DFT results

Task: estimate the HSE result for the (100) surface of K2(OH)Br in P21/m (ending in H over Br, from the bulk band edges).
Answer: ionization potential 6.26 eV

Q: What does r²SCAN+rVV10 give for C₅H₁₀N₇NaO₂(101) in No. 2 (terminated by H (out of NaH) over O (out of H₂O), 2 H (out of H₂O), N, CN, Na (out of NaH) and N, from the bulk band edges)?
A: The ionization potential is 6.52 eV.

Q: What does HSE give for BaWO₄(100) in No. 14 (terminated by O over O, O, O and Ba₂W₂, from the bulk band edges)?
A: The ionization potential is 7.94 eV.

Q: What does r²SCAN give for AgAuF₄(100) in No. 140 (terminated by 2 F over AgAu, from the bulk band edges)?
A: The ionization potential is 7.24 eV.

Task: estimate the r²SCAN+U result for the (010) surface of K2TiF5 in Pnma (ending in half a plane of K2F over F, from the bulk band edges).
Answer: ionization potential 3.23 eV

Q: What does r²SCAN give for Ag₂Al₂TeS₃(110) in No. 5 (terminated by Te over Al, from the bulk band edges)?
A: The ionization potential is 6.04 eV.

Q: What does r²SCAN give for the (010) surface of ZnVO3 in P-1 (ending in O over VO, from the bulk band edges)?
A: The ionization potential is 5.12 eV.

Task: estimate the HSE result for IrV₃O₉(001) in No. 15 (terminated by half a layer of IrO over O, from the bulk band edges).
Answer: ionization potential 6.81 eV

Task: estimate the r²SCAN result for IrP₂(010) in No. 14 (terminated by P over Ir, from the bulk band edges).
Answer: ionization potential 5.88 eV

Task: estimate the r²SCAN result for the (10-10) surface of LaSiO3F in P-62c (ending in 2 O over 2 La, from the bulk band edges).
Answer: ionization potential 6.17 eV

Task: estimate the HSE result for CuV₃O₈(102̄) in No. 2 (terminated by O over O, from the bulk band edges).
Answer: ionization potential 8.48 eV

Q: What does r²SCAN give for Li₈SiO₆(101̄0) in No. 185 (terminated by Li over LiO, from the bulk band edges)?
A: The ionization potential is 4.91 eV.